{"compound": "AgSr₂O₂Br(11-20) surface", "space_group": "R-3m", "system": "film 6.0 angstroms in thickness", "method": "HSE", "ionization potential [eV]": 4.72}
{"compound": "SnAg₂Te₃(0 1 0) surface", "space_group": "Fdd2", "system": "film 13.5 angstroms in thickness", "method": "GGA-PBEsol", "ionization potential [eV]": 4.99}
{"compound": "CuAuBa₂As₂(11-20) surface", "space_group": "P-6m2", "system": "film 8.8 angstroms in thickness", "method": "GGA-PBEsol", "ionization potential [eV]": 3.37}
{"compound": "SnHfSSe₃", "space_group": "Pm", "system": "2D slab, number of layers: 1", "method": "HSE06+D3(BJ)", "ionization potential [eV]": 6.55}
{"compound": "SnKH(0 1 0) surface", "space_group": "P2₁/m", "system": "film 13.7 angstroms in thickness", "method": "HLE16", "ionization potential [eV]": 3.16}
{"compound": "CsIF(1 1 0) surface", "space_group": "I4/mmm", "system": "film 6.2 angstroms in thickness", "method": "HSE", "ionization potential [eV]": 5.94}
{"compound": "LaHCl₂", "space_group": "R3m", "system": "2D slab, 2-layer stack", "method": "HSE06+D3", "ionization potential [eV]": 8.35}
{"compound": "Pb₃MgS₂Se₂(11-20) surface", "space_group": "R3m", "system": "film 4.1 angstroms in thickness", "method": "HSE", "ionization potential [eV]": 5.58}
{"compound": "Pb₃SeTe₂(0 1 0) surface", "space_group": "C2/c", "system": "film 6.7 angstroms in thickness", "method": "r²SCAN", "ionization potential [eV]": 4.43}
{"compound": "KCs₂I₃", "system": "(11-20) thin film, parent-cubic {110} orientation, with a thickness of about 10 Å", "method": "HSE", "ionization potential [eV]": 5.91}
{"compound": "MoO₂Cl₂", "space_group": "Pmc2₁", "system": "2D slab, number of layers: 1", "method": "mTASK", "ionization potential [eV]": 8.75}
{"compound": "Cd₄SSe₂Te(1 0 0) surface", "space_group": "I-42m", "system": "film 15.3 angstroms in thickness", "method": "GGA-PBEsol", "remark": "doubtful: the cell's symmetry or starting geometry may have kept it from a lower structure", "ionization potential [eV]": 4.85}
{"compound": "ZnSe(1 0 1) surface", "space_group": "P4₂/mnm", "system": "film 10.4 angstroms in thickness", "method": "HSE", "ionization potential [eV]": 6.36, "expt.": "ZnSe (F-43m): ionisation energy 6.82 eV (vacuum-cleaved surface)"}
{"compound": "CdGeTeO₆(11-20) surface", "space_group": "P312", "system": "film 7.6 angstroms in thickness", "method": "HISS", "ionization potential [eV]": 9.01}
{"compound": "Cs2KIrF6", "space_group": "Fm-3m", "system": "(110) surface, 9.6 Å film", "method": "HISS", "ionization potential [eV]": 5.89}
{"compound": "MnSc₂Mg₂S₆(1 1 0) surface", "space_group": "C2/m", "system": "film 10.4 angstroms in thickness", "method": "HSE", "ionization potential [eV]": 5.98}